LAK on r²SCAN geometries gives an O atom (bonded to 1 Ga and 2 Zn; to 1 In, 1 Ga and 1 Zn without the defect; 3.14 Å from the defect) at interstitial H (charge -1; as a hydroxyl; nearest metals Zn at 2.4 Å, Zn at 2.5 Å, Zn at 2.6 Å, In at 3.1 Å and Ga at 3.3 Å) in low-density a-InGaZnO4 model with ρ = 5.24 g·cm⁻³ (remark: such values missed their lab check; a learned potential made the glass; metals trap two of the electrons, and in HSE06 such forms are almost never as stable as charge +1; includes a lasting rearrangement of the glass) a ¹⁷O QCC (C_Q) of 5.06 MHz.

r²SCAN predicts that an O atom (bonded to 1 In, 1 Ga and 2 Zn at 1.89 to 2.15 Å) in amorphous InGaZnO_x (In/Ga/Zn molar ratio 1/1/2) (defect-free, quenched sample 2) (remark: such values missed their lab check; a learned potential made the glass) has a ¹⁷O QCC (C_Q) of 2.45 MHz and an asymmetry η_Q of the quadrupole coupling tensor of 0.53.

LAK on r²SCAN geometries predicts that an O atom (bonded to 2 In and 1 Ga; to 3 In and 1 Ga without the defect; 2.47 Å from the defect) at an O vacancy holding one H (charge +1; as H on metal; the missing O was bonded to 2 In and 1 Ga; nearest metals In at 2.1 Å, In at 2.4 Å, Zn at 2.6 Å, Ga at 2.7 Å and Zn at 3.1 Å) in amorphous InGaZnO_x (In/Ga/Zn molar ratio 2/1/1) (remark: such values missed their lab check; a learned potential made the glass) has a ¹⁷O QCC (C_Q) of -4.15 MHz.

r²SCAN predicts that an O atom (bonded to 1 In, 1 Ga and 2 Zn; 3.26 Å from the defect) at interstitial H (charge +1; as a hydroxyl; nearest metals Ga at 2.4 Å, In at 2.7 Å, Ga at 2.8 Å, In at 2.8 Å and In at 2.8 Å) in amorphous InGaZnO_x (In/Ga/Zn molar ratio 4/2/3) (remark: such values missed their lab check; a learned potential made the glass) has a ¹⁷O QCC (C_Q) of -2.19 MHz and an asymmetry η_Q of the quadrupole coupling tensor of 0.56.

LAK on r²SCAN geometries gives an O atom (bonded to 2 In and 2 Ga at 1.90 to 2.46 Å) in non-crystalline In-Ga oxide of metal composition In:Ga = 2:1 (defect-free, quenched sample 2) (remark: such values missed their lab check; a learned potential made the glass) a ¹⁷O QCC (C_Q) of -3.84 MHz.

r²SCAN gives an O atom (neighbours Ga at 1.81 Å (which has 4 O), In at 2.08 Å (5 O), In at 2.20 Å (6 O); 2.58 Å from the defect) at interstitial H (charge -1; as H on metal; nearest metals In at 1.8 Å, Ga at 2.7 Å, In at 2.8 Å, Ga at 2.9 Å and Ga at 3.1 Å) in non-crystalline In-Ga oxide of metal composition In:Ga = 1:1 (remark: such values missed their lab check; a learned potential made the glass; usually not the lowest form at this charge) a ¹⁷O QCC (C_Q) of 4.73 MHz and an asymmetry η_Q of the quadrupole coupling tensor of 0.13.

HSE06 on r²SCAN geometries gives an O atom (bonded to 2 In and 2 Zn; 3.08 Å from the defect) at an O vacancy (charge 0; the missing O was bonded to 1 In, 1 Ga and 2 Zn; nearest metals Ga at 1.8 Å, Zn at 1.9 Å, Zn at 2.4 Å, In at 2.5 Å and In at 3.4 Å) in amorphous In-Ga-Zn oxide (In:Ga:Zn = 3:1:2) (remark: such values missed their lab check; a learned potential made the glass) a ¹⁷O QCC (C_Q) of 2.27 MHz.

LAK on r²SCAN geometries predicts that an O atom (bonded to 3 Ga; 3.30 Å from the defect) at an O vacancy holding two H (charge 0; as two H on metals; the missing O was bonded to 3 Ga; nearest metals Ga at 1.6 Å, Ga at 1.8 Å, Ga at 2.7 Å, Ga at 2.8 Å and Ga at 3.4 Å) in a-Ga2O3 (remark: such values missed their lab check; a learned potential made the glass) has a ¹⁷O QCC (C_Q) of 5.62 MHz.

HSE06 on r²SCAN geometries gives an O atom (bonded to 2 In and 2 Zn; 2.90 Å from the defect) at an O vacancy holding two H (charge 0; as two H on metals; the missing O was bonded to 4 In; nearest metals In at 2.1 Å, In at 2.2 Å, In at 2.2 Å, In at 2.3 Å and Zn at 3.5 Å) in amorphous In-Zn oxide (In:Zn = 1:1) (remark: such values missed their lab check; a learned potential made the glass; the sign means little, as η is near 1) a ¹⁷O QCC (C_Q) of 3.79 MHz.

r²SCAN gives an O atom (bonded to 2 Ga and 1 Zn; 3.85 Å from the defect) at interstitial H (charge -1; as H on metal; nearest metals Zn at 1.5 Å, Ga at 2.1 Å, In at 3.3 Å, Zn at 3.4 Å and Ga at 3.5 Å) in amorphous InGaZnO_x (In/Ga/Zn molar ratio 1/2/1) (remark: such values missed their lab check; a learned potential made the glass; usually not the lowest form at this charge; includes a lasting rearrangement of the glass) a ¹⁷O QCC (C_Q) of 6.09 MHz and an asymmetry η_Q of the quadrupole coupling tensor of 0.46.

LAK on r²SCAN geometries predicts that an O atom (bonded to 4 In; 2.90 Å from the defect) at an O vacancy holding one H (charge +1; as H on metal; the missing O was bonded to 3 In; nearest metals In at 2.0 Å, In at 2.1 Å, In at 2.2 Å, In at 3.7 Å and In at 3.7 Å) in non-crystalline In-Ga oxide of metal composition In:Ga = 3:1 (remark: such values missed their lab check; a learned potential made the glass) has a ¹⁷O QCC (C_Q) of 3.33 MHz.

r²SCAN with semicore states gives an O atom (bonded to 1 In and 2 Ga at 1.86 to 2.11 Å) (the lower in coupling of 2 such) in amorphous In-Ga-Zn oxide (In:Ga:Zn = 1:4:1) (defect-free, quenched sample 1) (remark: such values missed their lab check; a learned potential made the glass) a ¹⁷O QCC (C_Q) of 3.85 MHz.